First-principles data

When MeSH adsorbed on bare monoclinic HfO2(-111) (coverage 0.76 per nm², reacted: split into CH3S (on Hf) and H (on O), 1 S-H bond opened) is calculated with rev-vdW-DF2//r2SCAN+rVV10 (remark: not checked against measurements; other products may be lower), the reaction energy for chemisorption from the gas, with reaction at the surface (negative = exothermic) is -1.37 eV.

We ran HSE06-D3//r2SCAN+rVV10 on SF6 on Si0.5Ge0.5(100) where every dimer has OH on its Si atom and H on its Ge atom, these alternating sides along the row (coverage 0.82 per nm², reacted: split into SF4 (unbound) and 2 × F (on Si), 2 S-F bonds opened) (remark: not checked against measurements; one random arrangement of the alloy; other products may be lower) and found that its reaction energy for chemisorption from the gas, with reaction at the surface (negative = exothermic) is -3.07 eV.

We ran ωB97M-V//r2SCAN+rVV10 on HCOOH on clean β-Si3N4(0001) (coverage 0.67 per nm², reacted: split into OH (on Si) and CHO (on N and Si), 1 C-O bond opened) (remark: not checked against measurements; the surface is metastable, as it has a lower form; other products may be lower) and found that its reaction energy for chemisorption from the gas, with reaction at the surface (negative = exothermic) is -6.01 eV.

When ZrCl4 adsorbed on zinc-blende ZnS(110), with one H2S for each top Zn, a third of them split into SH and H (coverage 0.82 per nm², reacted: its Zr on 2 S, 1 of its Cl on 1 Zn, H2S came loose from the slab, and in the surface 1 S-Zn and 1 S-H bonds opened and 1 S-H bond formed) is calculated with r2SCAN+rVV10 (remark: not checked against measurements; other products may be lower), the reaction energy for chemisorption from the gas, with reaction at the surface (negative = exothermic) is -1.19 eV.

We ran RPBE-D3//r2SCAN+rVV10 on Zr(NMe2)4 adsorbed on hydroxylated β-Ga2O3(010), with 5.8 terminal OH and 5.8 bridging OH per nm² (coverage 0.73 per nm², reacted: ZrC8H26N4 (with H2 from the surface, on O)) (remark: not checked against measurements; other products may be lower) and found that its reaction energy for chemisorption from the gas, with reaction at the surface (negative = exothermic) is -3.10 eV.

We ran r2SCAN+rVV10 on H2O2 on pristine rutile-type SnO2(110) (coverage 0.78 per nm², reacted: split into O2H (on Sn) and H (on O), 1 O-H bond opened) (remark: depends on the slab's thickness; other products may be lower) and found that its reaction energy for chemisorption from the gas, with reaction at the surface (negative = exothermic) is -2.24 eV.

We ran r2SCAN+rVV10 on NH2 adsorbed on silicon (100)-(2×1) terminated with one Br per dimer atom (coverage 0.85 per nm², reacted: its N on 2 Si, inserted into a surface bond, and in the surface 1 Si-Si bond opened) (remark: not checked against measurements; electrons probably enter the slab's conduction band, so it's sensitive to the cell and method; other products may be lower) and found that its reaction energy for chemisorption from the gas, with reaction at the surface (negative = exothermic) is -2.13 eV.

We ran HSE06-D3//r2SCAN+rVV10 on GaEt3 adsorbed on bare GaAs(110) (coverage 0.74 per nm², reacted: split into GaC4H10 (on As) and C2H5 (on Ga), 1 Ga-C bond opened) (remark: the same calculation in r2SCAN+rVV10 missed its lab check; other products may be lower) and found that its reaction energy for chemisorption from the gas, with reaction at the surface (negative = exothermic) is -1.98 eV.

When SiHCl3 on clean Ta(110) (coverage 0.81 per nm², reacted: split into SiCl (on Ta), H (on Ta) and 2 × Cl (on Ta), 1 Si-H and 2 Si-Cl bonds opened) is calculated with r2SCAN+rVV10 (remark: this method missed its lab check; other products may be lower), the reaction energy for chemisorption from the gas, with reaction at the surface (negative = exothermic) is -6.69 eV.

When InMe3 adsorbed on α-cristobalite SiO2(101) with 4.9 OCH3 per nm² (coverage 0.61 per nm², reacted: split into InC2H6 (on O) and C2H6 (with CH3 from the surface, unbound), 1 In-C bond opened) is calculated with RPBE-D3//r2SCAN+rVV10 (remark: not checked against measurements; other products may be lower), the reaction energy for chemisorption from the gas, with reaction at the surface (negative = exothermic) is -2.14 eV.

We ran rev-vdW-DF2//r2SCAN+rVV10 on RuO4 adsorbed on the clean GaN(10-10) surface (coverage 1.01 per nm², reacted: split into RuO3 (on Ga and N) and O (on Ga), 1 Ru-O bond opened) (remark: not checked against measurements; other products may be lower) and found that its reaction energy for chemisorption from the gas, with reaction at the surface (negative = exothermic) is -1.89 eV.

When acetylacetone (enol) adsorbed on hydroxylated MgO(111), with 13.1 bridging OH per nm² (coverage 1.09 per nm², reacted: split into C5H7O2 (unbound) and H (on O), 1 O-H bond opened) is calculated with r2SCAN+rVV10 (remark: not checked against measurements; other products may be lower), the reaction energy for chemisorption from the gas, with reaction at the surface (negative = exothermic) is -0.73 eV.

We ran ωB97M-V//r2SCAN+rVV10 on CF2 on AlN(0001) where there are three F to every four outermost Al atoms (coverage 1.00 per nm², reacted: split into C (on Al and N) and 2 × F (on Al), 2 C-F bonds opened) (remark: not checked against measurements; the slab has an unscreened polarization field; other products may be lower) and found that its reaction energy for chemisorption from the gas, with reaction at the surface (negative = exothermic) is -4.77 eV.

We ran vdW-DF2 on SiBr4 adsorbed on bare cubic TaN(100), distorted (coverage 0.65 per nm², reacted: split into SiBr2 (on N and Ta) and 2 × Br (on Ta), 2 Br-Si bonds opened) (remark: the same calculation in r2SCAN+rVV10 missed its lab check; the thin slab distorts; the surface is metastable, as it has a lower form; other products may be lower) and found that its reaction energy for chemisorption from the gas, with reaction at the surface (negative = exothermic) is -4.45 eV.

We ran rev-vdW-DF2 on TiCp(NMe2)3 adsorbed on bare C54-TiSi2(001) (coverage 0.64 per nm², reacted: split into TiC6H18N3 (on Si and Ti) and C5H5 (on Ti), 5 Ti-C bonds opened and 1 Ti-H bond formed) (remark: not checked against measurements; the thin slab distorts; the surface is metastable, as it has a lower form; other products may be lower) and found that its reaction energy for chemisorption from the gas, with reaction at the surface (negative = exothermic) is -2.53 eV.

We ran r2SCAN+rVV10 on MoO2Cl2 on the SrO-terminated, hydroxylated tetragonal SrTiO3(001) surface (3.3 nm⁻² OH bridging two Sr atoms, 3.3 nm⁻² lattice OH) (coverage 0.83 per nm², reacted: split into MoO2Cl (on O and Sr) and Cl (on Sr), 1 Mo-Cl bond opened) (remark: not checked against measurements; the real surface's reconstruction is left out; the surface is metastable, as it has a lower form; other products may be lower) and found that its reaction energy for chemisorption from the gas, with reaction at the surface (negative = exothermic) is -3.52 eV.

We ran r2SCAN+rVV10 on O3 on Ge(111) whose top Ge atoms each carry one H (coverage 0.80 per nm², reacted: split into O (on Ge) and O2 (on Ge), 1 O-O bond opened) (remark: not checked against measurements; other products may be lower) and found that its reaction energy for chemisorption from the gas, with reaction at the surface (negative = exothermic) is -4.70 eV.

We ran RPBE-D3//r2SCAN+rVV10 on SiHMe3 adsorbed on bare rutile TiO2(110) (coverage 0.87 per nm², reacted: split into SiC3H9 (on O) and OH (with O from the surface, unbound), 1 Si-H bond opened) (remark: not checked against measurements; electrons probably enter the slab's conduction band, so it's sensitive to the cell and method; depends on the slab's thickness; other products may be lower) and found that its reaction energy for chemisorption from the gas, with reaction at the surface (negative = exothermic) is -1.14 eV.

When AlMe2(OiPr) adsorbed on fluorinated bixbyite In2O3(111), with 3.4 bridging F per nm² (coverage 0.56 per nm², reacted: split into AlC4H10O (on F, In and O) and CH3 (on O), 1 Al-C bond opened) is calculated with rev-vdW-DF2//r2SCAN+rVV10 (remark: not checked against measurements; electrons probably enter the slab's conduction band, so it's sensitive to the cell and method; counts from the monomer, though the vapour can be largely dimers; other products may be lower), the reaction energy for chemisorption from the gas, with reaction at the surface (negative = exothermic) is -3.48 eV.

We ran ωB97M-V//r2SCAN+rVV10 on tricarbonyl(1,3-cyclohexadiene)ruthenium adsorbed on bare Cu2O(111) (coverage 0.81 per nm², reacted: split into RuC3O3 (on Cu and O) and C6H8 (on Cu), 4 Ru-C bonds opened) (remark: not checked against measurements; other products may be lower) and found that its reaction energy for chemisorption from the gas, with reaction at the surface (negative = exothermic) is -1.43 eV.

When O3 on the bare (11-20) face of 4H-SiC (coverage 0.93 per nm², reacted: split into 3 × O (on Si), 2 O-O bonds opened) is calculated with r2SCAN+rVV10 (remark: this method missed its lab check; other products may be lower), the reaction energy for chemisorption from the gas, with reaction at the surface (negative = exothermic) is -10.39 eV.

When the Br2/monoclinic ZrO2(-111) adsorption system, bare surface (coverage 0.75 per nm², reacted: split into Br (on Zr) and Br (on O and Zr), 1 Br-Br bond opened) is calculated with ωB97M-V//r2SCAN+rVV10 (remark: not checked against measurements; other products may be lower), the reaction energy for chemisorption from the gas, with reaction at the surface (negative = exothermic) is -1.17 eV.

When CF3 on an a-Al2O3 surface with an OH density of 7.2 nm⁻² (coverage 0.90 per nm², reacted: split into COF2 (with O from the surface, unbound) and F (on Al), 1 C-F bond opened) is calculated with r2SCAN+rVV10 (remark: not checked against measurements; electrons probably enter the slab's conduction band, so it's sensitive to the cell and method; one small patch, and a learned potential made the glass; the surface is metastable, as it has a lower form; other products may be lower), the reaction energy for chemisorption from the gas, with reaction at the surface (negative = exothermic) is -0.32 eV.

When HBr adsorbed on bare TaC(100) (coverage 0.78 per nm², reacted: split into Br (on Ta) and H (on Ta), 1 Br-H bond opened) is calculated with RPBE (remark: the same calculation in r2SCAN+rVV10 missed its lab check), the reaction energy for chemisorption from the gas, with reaction at the surface (negative = exothermic) is -1.25 eV.